Simulation summary

| crystal | space group | case | method | remark | result |
|---|---|---|---|---|---|
| fcc Cu(111) / Lu-terminated C15 Al2Lu(111) junction | - | bottom-to-top order, 13:3 surface-cell match, maximum strain 1.7%, 16° twist between close-packed rows of successive crystals | r2SCAN | an idealized interface | interlayer spacing between the lower Cu and the upper Al2Lu 1.11 Å; minimum Cu-Al interatomic distance, lower Cu to upper Al2Lu 2.40 Å; minimum Cu-Lu interatomic distance, lower Cu to upper Al2Lu 2.84 Å |
| polar o-phase (Pca21) Hf0.5Zr0.5O2 (001) film with 6 layers of metal ions and vacuum on both sides | - | slab with 2 HCl taken up per side in a 26 Å² cell, c as the polar axis, Hf planes alternating with Zr planes, positive/negative faces defined as cut | r2SCAN+rVV10 | not checked against measurements; the film left that phase as it relaxed, and what it became depends on the search | mean bond length of Cl bound to 1 cation (at the polarization's negative face) 2.40 Å; mean Bader charge of Cl bound to 1 cation (at the polarization's negative face) -0.63 e; ⟨M–O⟩ bond length of 4-coordinated O at the negative polar (P⁻) termination 2.17 Å; average Bader charge of O bonded to 4 cations at the negative polar face -1.34 e; mean distance from OH to its 2 neighboring cations at the surface with negative polarization charge 2.17 Å; average Bader charge qB of OH bridging 2 cations on the negatively polarised face -0.67 e |
| clean (0001) surface of ruthenium | - | Si atom (in C8H20N2Si; bonded to 2 N, and to 2 Ru of the surface) of reacted SiH2(NHtBu)2 (split into C8H21N2Si (on Ru) and H (on Ru)), surface concentration Γ = 0.63 nm⁻² | RPBE ΔSCF on r2SCAN+rVV10 geometries | not checked against measurements; other products may be lower | core-level Si 2p3/2 binding-energy shift (relative to Si bonded to 2 H and 2 N in gaseous SiH2(NHtBu)2, after adding the adsorbate-free surface's work function) -1.11 eV |
| clean (0001) surface of cobalt | - | intact adsorbed MeSH, surface concentration Γ = 1.19 nm⁻² | r2SCAN on r2SCAN+rVV10 geometries | at best metastable, as a reacted form is lower | work function after adsorption 3.74 eV |
| yttrium and niobium co-doped tetragonal-phase ZrO2 (P42/nmc), at 12.5% and 12.5% of cation sites, respectively | - | zero pressure, one Zr24Y4Nb4O64 SQS | r2SCAN+rVV10 | - | crystal volume per cation-sublattice site 34.01 Å^3 |
| wurtzite GaN co-doped with Mg (33.3% of cation sites) and Ta (16.7% of cation sites) | - | zero stress, single Ga24Mg16Ta8N48 SQS, lowest-energy unconstrained switching path found, 48 f.u. reversed | r2SCAN+rVV10 | not checked against measurements | ferroelectric switching barrier 49.9 meV per formula unit |
| P21/c HfO2 with 6.25% of the cations replaced by Gd, charge-balanced by O vacancies at 1.56% site concentration | - | film constrained in plane to the (001) net of the polar phase, biaxially strained by +2%, own lowest-energy orientation, alloy modeled by one Hf30Gd2O63 SQS | r2SCAN+rVV10 | - | crystallographic density 9.915 g/cm^3; effective frequency of the polar phonons 340 cm⁻¹ |
| solid MgCl2 | R-3m | etch reaction MgCl2(s) + 2 iPrOH(g) → Mg(OiPr)2(g) + 2 HCl(g) | rev-vdW-DF2//r2SCAN+rVV10 | only r2SCAN+rVV10 has a lab check's verdict | net reaction energy per atom removed 4.02 eV |
| amorphous In-Ga-Zn-O (In:Ga:Zn = 2:1:2) | - | In atom (bonded to 6 O; 2.64 Å from the defect) at interstitial H (charge -1; as a hydroxyl; nearest metals In at 2.6 Å, In at 2.6 Å, Zn at 2.7 Å, Zn at 2.8 Å and Zn at 3.0 Å) | HSE06 on r2SCAN geometries | such values missed their lab check, which had only other elements; a learned potential made the glass; it may ionize in a larger cell; metals trap two of the electrons, and in HSE06 such forms are almost never as stable as charge +1; includes a lasting rearrangement of the glass | ¹¹⁵In nuclear quadrupole coupling constant (C_Q) 112 MHz |
| amorphous In-Ga-Zn oxide (In:Ga:Zn = 5:1:3) | - | O atom (bonded to 2 In and 2 Zn; 3.59 Å from the defect) (the lower in coupling of 2 such) at interstitial H (charge +1; as a hydroxyl; nearest metals Zn at 2.6 Å, In at 2.8 Å, Zn at 2.8 Å, In at 2.9 Å and Ga at 3.0 Å) | r2SCAN | such values missed their lab check; a learned potential made the glass; includes a lasting rearrangement of the glass; the sign means little, as η is near 1 | ¹⁷O quadrupole coupling constant (C_Q) -1.63 MHz; electric-field-gradient (EFG) asymmetry η 0.92 |
| α-cristobalite SiO2(101) with 4.9 Si-H per nm² | - | etch step (*O)3SiH + HF(g) + HF(g) → (*O)3SiF + HF(g) + H2(g) (HF replacing H, with a second HF as the proton's relay), 1.63 nm² supercell | RPBE//r2SCAN+rVV10 | r2SCAN+rVV10 missed its lab check on barriers | Ea (from the adsorbed state) 1.51 eV; transition-state energy minus the sum of the isolated reactant energies 1.25 eV; reverse activation barrier with respect to the adsorbed final state 2.54 eV |
| polar o-phase (Pca21) HfO2 (001) film with 6 layers of metal ions and vacuum on both sides | - | polar axis c, 1×2 cell, with 2 × (OH⁻ added on the positive face and H⁺ added on the negative face), doped with 1 Ta for Hf and 1 N for O per 52 Å² cell, dopants in the outermost cation layer at the polarization's positive face | r2SCAN on r2SCAN+rVV10 geometries | the same calculation in r2SCAN+rVV10 missed its lab check; includes a lasting rearrangement of the host | segregation energy from the film's middle (negative if favorable) -1.27 eV per Ta |
| amorphous InGaZnO4 | - | reaction In-O + H2O → In-OH + H-O of one molecule with one In-O bond, lowest found in a search over such bonds | r2SCAN on r2SCAN+rVV10 geometries | the same calculation in r2SCAN+rVV10 missed its lab check on reaction energies; a learned potential made the glass; the search is unsure in glasses with a metal; the attacked bond doesn't fully break | reaction energy relative to the gas-phase molecule and the pristine glass (negative = exothermic) -0.51 eV |
| polar orthorhombic (Pca21) HfO2 with Al on 6.25% of the cation sites, Ce on 3.12% of the cation sites and compensating vacancies on 1.56% of the O sites | - | stress-free, one quasi-random Hf29Al2CeO63 cell, single domain, axis 1 the long one and 3 along the polarization as counted from fluorite | r2SCAN+rVV10 | not checked against measurements | piezoelectric tensor component e33 -1.56 C/m2; piezoelectric tensor component e31 -1.47 C/m2; piezoelectric tensor component e32 -1.44 C/m2; piezoelectric tensor component e15 -0.18 C/m2; piezoelectric tensor component e24 0.68 C/m2 |
| CH3CCH2(a) → CH3(a) + CH2C(a), TiN(100), N/Ti termination | - | - | rev-vdW-DF2 | not checked against measurements | energy of reaction with all species adsorbed separately 0.77 eV |
| amorphous In-Ga-Zn-O (In:Ga:Zn = 2:2:1) | - | Ga atom (bonded to 4 O; 3.73 Å from the defect) at interstitial H (charge -1; as a hydroxyl; nearest metals Ga at 2.3 Å, In at 2.5 Å, In at 2.7 Å, In at 2.9 Å and Zn at 3.2 Å) | r2SCAN | not checked against measurements; a learned potential made the glass; metals trap two of the electrons, and in HSE06 such forms are almost never as stable as charge +1; without the cell's charged background, about 0.2 eV higher per unit of positive charge; with the core hole its sign may differ | Ga 1s binding energy shift in the initial-state approximation, relative to the Ga mean in the pristine film 0.39 eV; initial-state Ga 1s core-level binding energy shift relative to the same atom in the defect-free structure -0.15 eV |
| clean GaN(000-1)-2×2 with Ga adatoms | - | reaction H2(g) → H* + H* (dissociative adsorption; H goes to the N rest atom and H to the Ga adatom) at an adatom and the nearest rest atom (bare Ga and bare N), 1.05 nm² cell | transition-state theory on HSE06-D3(BJ)//r2SCAN+rVV10 | r2SCAN+rVV10 missed its lab check on barriers | log10 of the reaction rate per free site in s⁻¹ from the gas at 1 Torr and 700 °C 2.6; log10 of the reaction rate per free site in s⁻¹ from the gas at 1 Torr and 900 °C 2.8; log10 of the reaction rate per free site in s⁻¹ from the gas at 1 Torr and 1100 °C 3.0 |
| wurtzite-structure AlN with 16.7% of its cation sites occupied by Gd | - | zero pressure, one Al40Gd8N48 SQS | r2SCAN+rVV10 | - | average QTAIM atomic charge of Al 2.49 e; average QTAIM atomic charge of Gd 1.87 e; average QTAIM atomic charge of N -2.39 e |
| [Ni(C3H5O3)(H2O)4]+ in water | - | octahedral, triplet, ligand bound by 1 alcohol OH and 1 carboxyl O, protonated at coordinated alcohol O; ligand, in any protonation state: L-lactate | ωB97M-V/SMD//B3LYP-D4 with 12 explicit outer waters | - | Σq_IAO(outer H2O) 0.32 e |
| HfO2 | Pca21 | Na(i) | DD-RSH-CAM | the carriers may be the host's own; a lower state may be missing; a further charge may be stable; this method missed its lab check | single stable charge state of the dopant 1 e |
| cubic AsB | - | Sb(B), defects of charge +2 at 1 × 10²⁰ cm⁻³, no scattering by free electrons or holes | PBEsol (partly with r2SCAN force constants) + T-matrix and Boltzmann transport | the same calculation in r2SCAN missed its lab check on dopants that give free carriers; from a small supercell, whose images affect the defect strongly | κ_lat at 300 K with the defects modeled as pure mass disorder 146 W/mK; lattice thermal conductivity κL at 300 K including only the force-constant perturbation of the defect 197 W/mK |
| diamond cubic Si | - | C(Si)–Zn(Si), charge -1, spin 1/2, about Cs symmetry, nucleus: Si with 4 Si at 2.36 to 2.38 Å, 3.9 Å from the atom with the most spin, mean of 2 alike | PBEsol on HSE06 geometries | the isotropic part lacks core polarization | isotropic hyperfine constant a(²⁹Si) -14.7 MHz; ²⁹Si anisotropic HFCC A_aniso (A∥ = A_iso + 2A_aniso) -4.00 MHz |
| metal–insulator–metal stack of o-Hf0.5Zr0.5O2 with W(001) as both electrodes | - | O atom (bonded to 2 Hf at 2.03 to 2.29 Å and 1 Zr at 2.07 Å; 4.4 Å into the orthorhombic Hf0.5Zr0.5O2 from the electrode's outer plane that the polarization points away from) in a stack | r2SCAN | one small model of the interface | oxygen net charge from Bader partitioning of the ground-state density -1.34 e; electron accumulation on the atom upon its core ionization, counted over bands within approx. 1 eV of the Fermi level 0.00 |
| AsGa | F-43m | uniaxial tension along [100] superimposed on a constant hydrostatic tensile stress of 2 GPa, other stress components relaxed, stress and strain relative to the hydrostatic state | RPBE | not checked against measurements | ideal tensile strength (first maximum of the true stress) 13.6 GPa; engineering tensile strain at peak stress 32.5 % |